Calculated properties

Compound  Symmetry  Functional  Result
tetragonal Fe5V2SiB2  P4/mbm, No. 127  r²SCAN  states at the Fermi level 0.28 per eV per atom
Sc4C2S  Cmcm  r²SCAN  mean Bader basin volume (Sc) 11.2 Å³; mean Bader basin volume (C) 18.7 Å³; mean Bader basin volume (S) 25.6 Å³
hexagonal hafnium antimonide (HfSb)  P6_3/mmc, No. 194  r²SCAN  wavelength (dip in reflectance) 570 nm; reflectance (dip in reflectance) 40 %
orthorhombic strontium aluminum silicide (Sr2AlSi)  Amm2, No. 38  r²SCAN  width of hyperbolic range 0.31 eV; mean interband ε2 from 800 to 2500 nm 8.6
triclinic MgCr2Sb2P4O16  P-1, No. 2  r2SCAN+U  electron density of states mass 2.4 m_e; effective density of conduction states at 300 K 9.6e+19 per cm³; distance to the next conduction band of its spin 0.01 eV; distance to the conduction bottom of the other spin 0.09 eV; hole mass 20 m_e; hole density of states mass 10 m_e
tetragonal intermetallic TiPdCuAu  I-4m2, No. 119  r²SCAN  field gradient Vzz (Ti) 3.48 ×10²¹ V/m²; field gradient's asymmetry (Ti) 0.00; quadrupole coupling size (Ti) 20.8 MHz; highest NQR line (Ti) 4.45 MHz; field gradient Vzz (Pd) -5.42 ×10²¹ V/m²; field gradient's asymmetry (Pd) 0.00
tetragonal intermetallic Sc4MgAg  P4/mmm, No. 123  r²SCAN  absorption of a small sphere in water (400 to 700 nm) 24 μm²/μm³; absorption of a small sphere in water (700 to 1350 nm) 7.0 μm²/μm³
cubic intermetallic TiW  Fd-3m, No. 227  r²SCAN  interband ε2 (0.5 eV) 26; interband ε2 (0.75 eV) 21; interband ε2 (1 eV) 21; interband ε2 (1.25 eV) 19; interband ε2 (1.5 eV) 21; interband ε2 (2 eV) 18
Co2B2O5  P-1  r2SCAN+U  distance to the next valence band of its spin 0.00 eV
orthorhombic scandium iron silicide (Sc3Fe2Si3)  Cmcm, No. 63  r²SCAN  shear modulus 85.1 GPa; Young's modulus 203 GPa; Poisson ratio 0.19; density 4.29 g/cm³; hydrostatic bulk modulus 109 GPa; universal anisotropy index 0.14
orthorhombic InBaAsO  Pmc2_1, No. 26  r2SCAN+rVV10  nearest neighbours (In–O) 2.14 Å; nearest neighbours (Ba–O) 2.58 Å; nearest neighbours (In–As) 2.60 Å
orthorhombic rubidium cadmium palladium fluoride (RbCdPdF6)  Imma, No. 74  r²SCAN  distance to the next valence band of its spin 0.00 eV
triclinic gadolinium vanadium oxide (Gd2V2O7)  P-1, No. 2  r2SCAN+U  density 6.14 g/cm³
orthorhombic intermetallic MoRh4Ir  Cmmm, No. 65  r²SCAN  unscreened plasma energy of free electrons 5.60 eV; least unscreened plasma energy over polarisations 4.79 eV; lowest plasmon 9.65 eV; plasmonic quality −ε1/ε2 at 633 nm 0.53; sunlight absorbed by an opaque piece 24 %; daylight through a 10 nm film 8 %
tetragonal intermetallic CeCr4Al8  I4/mmm, No. 139  r²SCAN  shear modulus 83.8 GPa; Young's modulus 192 GPa; Poisson ratio 0.14; density 4.34 g/cm³; hydrostatic bulk modulus 89.2 GPa; universal anisotropy index 0.08
tetragonal intermetallic Sc4MgRu5  P4/mmm, No. 123  r²SCAN  electrons per atom (filled shells, Sc 3d) 1.8; band centre from the Fermi level (filled shells, Sc 3d) -1.81 eV; electrons per atom (filled shells, Ru 4d) 7.6; band centre from the Fermi level (filled shells, Ru 4d) -1.63 eV